Calculated properties

[r²SCAN] Pd12GaBi3 in P4/mmm, #123: imaginary dielectric function ε2 (interband only) at 0.5 eV = 32, imaginary dielectric function ε2 (interband only) at 0.75 eV = 28, imaginary dielectric function ε2 (interband only) at 1 eV = 38, imaginary dielectric function ε2 (interband only) at 1.25 eV = 40, imaginary dielectric function ε2 (interband only) at 1.5 eV = 40, imaginary dielectric function ε2 (interband only) at 2 eV = 38
[r²SCAN] MnNi5 in Cmmm, #65: imaginary dielectric function ε2 (interband only) at 0.5 eV = 57, imaginary dielectric function ε2 (interband only) at 0.75 eV = 44, imaginary dielectric function ε2 (interband only) at 1 eV = 39, imaginary dielectric function ε2 (interband only) at 1.25 eV = 35, imaginary dielectric function ε2 (interband only) at 1.5 eV = 29, imaginary dielectric function ε2 (interband only) at 2 eV = 24